Simulation summary

compound, symmetry, functional, maximum spin moment within an atomic sphere [Bohr magnetons]
RbMnI3, #2, r2SCAN+U+rVV10, 4.46